Computed values

## Al4PtCo5La2 in Cmmm
DFT (r2SCAN) results
net spin moment: 0.3 Bohr magnetons per atom

## NiLiMg2 in P4/mmm, same cell size and shape as Mg2PdNi
TPSS results
net spin moment: 0.0 Bohr magnetons per atom

## SnVS2Te2 in P3m1
DFT (r2SCAN) results
net spin moment: 0.2 Bohr magnetons per atom

## CrNbC2 in P4/mmm
DFT (r2SCAN) results
net spin moment: 0.6 Bohr magnetons per atom